First-principles data

compound, symmetry, lab value, theory, mean linear thermal expansion coefficient at 300 K from r2SCAN [10⁻⁶/K], "mean α_L (r²SCAN, 300–1000 K) [10⁻⁶/K]", r2SCAN-calculated mean Grüneisen constant at 300 K, r2SCAN thermal pressure coefficient at 300 K [MPa/K]
calcium magnesium orthosilicate olivine, -, "linear thermal expansion coefficient 12.8 10⁻⁶/K (monticellite, 273 to 1473 K)", "r2SCAN, quasi-harmonic to first order", 9.2, 10.9, 1.24, 2.92
HfMoN, P4/nmm, -, "r2SCAN, quasi-harmonic to first order", 5.7, 6.5, 1.71, 4.52
rock-salt manganese mononitride, Fm-3m, -, "r2SCAN, quasi-harmonic to first order", 9.7, 11.4, 1.56, 5.74
ScZrN2, P4/mmm, -, "r2SCAN, quasi-harmonic to first order", 6.6, 7.9, 1.70, 4.64
ordered Sn0.75Ge0.25Te, R3m, -, "r2SCAN+rVV10, quasi-harmonic to first order", 14.7, 14.9, 1.20, 1.56
Ti4SiN3, P63/mmc, -, "r2SCAN, quasi-harmonic to first order", 7.6, 9.0, 1.73, 5.11
carlfriesite (CaTe3O8), -, -, "r2SCAN, quasi-harmonic to first order", 10.9, 11.6, 0.79, 1.84
ZrNiSi2, Cmcm, -, "r2SCAN, quasi-harmonic to first order", 8.4, 9.3, 1.68, 4.15
Bi2Al4O9, Pbam, -, "r2SCAN, quasi-harmonic to first order", 4.6, 6.2, 0.67, 1.63
Ni2GeO4 (nickel germanate), Fd-3m, -, "r2SCAN, quasi-harmonic to first order", 5.9, 7.5, 1.18, 3.65
Y4TlS2, Cmcm, -, "r2SCAN, quasi-harmonic to first order", 10.7, 11.3, 1.55, 2.43
Ca2LaSi4, Immm, -, "r2SCAN, quasi-harmonic to first order", 13.1, 14.1, 1.56, 2.61